{"compound": "MnSb", "system": "(10-10) film, about 10 Å thick, with Bi for the outermost Sb", "method": "DFT (r2SCAN)", "electron work function [eV]": 4.40}